We ran r2SCAN+rVV10 on a wurtzite-phase Al<sub>0.75</sub>Y<sub>0.25</sub>N (0001) layer between two grounded C-terminated TaC (111) contacts (thickness: 8 cation planes, alloy ordering: zigzag chains of the minority cation, electrodes: B1 TaC strained to the film, model: abrupt, single-domain, interface: the one P points to) (remark: not checked against measurements; the electrode is strained by up to 6.2%) and found that its number of contacts from film Al to electrode C, normalized by interface area is 8.1 per nm², its closest Al(film)···C(electrode) contact is 2.04 angstrom, its average Al(film)–C(electrode) contact distance is 2.05 angstrom, its number of contacts from film Y to electrode C, normalized by interface area is 2.7 per nm², its closest Y(film)···C(electrode) contact is 2.32 angstrom and its average Y(film)–C(electrode) contact distance is 2.32 angstrom.